U2PN2 (P-3m1): calculated and measured properties

Lattice constant a. Calculations give 3.735 Å with DFT-PBEsol. In the lab it is 3.803 Å (hexagonal La2O3 type).

Lattice constant c. Calculations give 6.42 Å with DFT-PBEsol. Experiment gives 6.596 Å (Ce2O2S type, neutron diffraction).